Simulation summary

* V_C near the interface of 4H-SiC with SiO2 on both polar c-plane faces, C-terminated (000-1) 4H-SiC/SiO2 interface 2, site 3.1 Å from it on the 4H-SiC side, bonded to 4 Si: TASK (remark: one site in one model; involves a charge that breaks a bond of the interface's own; the same calculation in HSE06 missed its lab check) defect level (-1/-2) above E_V of 4H-SiC 2.53 eV
* O vacancy with added F near the Al2O3/4H-SiC(0001) interface, 0.8 Å into a-Al2O3 from interface 1, Al2O3/4H-SiC(0001) (Si face): HISS (remark: one site in one model; one charge is only metastable; the glass itself may hold the carrier; includes a wider rearrangement of the stack; the same calculation in HSE06 missed its lab check) defect level (+1/0) above E_V of 4H-SiC 3.99 eV